Simulation summary

With r2SCAN meta-GGA, we obtain for Cr2 Ga1 Na3 S6 in C2/m a magnitude of the Cr quadrupole coupling constant of 1.93 MHz and a position of the highest-frequency peak in the chromium NQR spectrum of 1.01 MHz.
With r2SCAN meta-GGA, we obtain for LaNi2Ge2 in I4/mmm a magnitude of the Ni quadrupole coupling constant of 2.38 MHz, a position of the highest-frequency peak in the nickel NQR spectrum of 1.19 MHz, a Vzz(Ge) of 9.62 ×10²¹ V/m², an electric field gradient asymmetry η at the germanium nucleus of 0.00, a magnitude of the Ge quadrupole coupling constant of 45.6 MHz and a position of the highest-frequency peak in the germanium NQR spectrum of 7.60 MHz.
With r2SCAN+rVV10, we obtain for Hg1 Li1 Na1 Te2 in C2/m a magnitude of the Li quadrupole coupling constant of 0.046 MHz and a position of the highest-frequency peak in the lithium NQR spectrum of 0.027 MHz.
With r2SCAN+rVV10, we obtain for Br6 Cs2 K1 Tl3 in C2/m a magnitude of the K quadrupole coupling constant of 2.08 MHz and a position of the highest-frequency peak in the potassium NQR spectrum of 1.12 MHz.
With r2SCAN+rVV10, we obtain for Ba1 Bi1 Pt2 Sb1 in P2₁/m a magnitude of the Bi quadrupole coupling constant of 370 MHz, a position of the highest-frequency peak in the bismuth NQR spectrum of 61.2 MHz, a Vzz(Sb) of 3.06 ×10²¹ V/m², an electric field gradient asymmetry η at the antimony nucleus of 0.86, a magnitude of the Sb quadrupole coupling constant of 40.2 MHz and a position of the highest-frequency peak in the antimony NQR spectrum of 10.9 MHz.
Calculations on Na3 O6 Ti1 V2 in C2/m with r2SCAN+U yield a magnitude of the V quadrupole coupling constant of 5.25 MHz and a position of the highest-frequency peak in the vanadium NQR spectrum of 1.12 MHz.
With r2SCAN+rVV10, we obtain for BiSbCl6 in P1 a magnitude of the Sb quadrupole coupling constant of 302 MHz and a position of the highest-frequency peak in the antimony NQR spectrum of 88.6 MHz.
With r2SCAN meta-GGA, we obtain for Ca2 Ir4 Si3 Zn1 in P4̄m2 a magnitude of the Zn quadrupole coupling constant of 1.88 MHz and a position of the highest-frequency peak in the zinc NQR spectrum of 0.563 MHz.
Calculations on Cd1 Cl2 I2 In2 in C2/m with r2SCAN+rVV10 yield a magnitude of the Cl quadrupole coupling constant of 11.4 MHz and a position of the highest-frequency peak in the chlorine NQR spectrum of 5.71 MHz.
With r2SCAN meta-GGA, we obtain for MnPt4CuGa2 in P4/mmm a magnitude of the Cu quadrupole coupling constant of 4.47 MHz and a position of the highest-frequency peak in the copper NQR spectrum of 2.24 MHz.
Calculations on Ni2ZnAl in P4/mmm with r2SCAN meta-GGA yield a magnitude of the Zn quadrupole coupling constant of 0.871 MHz, a position of the highest-frequency peak in the zinc NQR spectrum of 0.261 MHz, a Vzz(Al) of 0.10 ×10²¹ V/m², an electric field gradient asymmetry η at the aluminum nucleus of 0.00, a magnitude of the Al quadrupole coupling constant of 0.364 MHz and a position of the highest-frequency peak in the aluminum NQR spectrum of 0.109 MHz.
Calculations on Br1 Mn1 O3 Sr2 in P4/nmm with r2SCAN+U+rVV10 yield a magnitude of the Br quadrupole coupling constant of 15.2 MHz and a position of the highest-frequency peak in the bromine NQR spectrum of 7.62 MHz.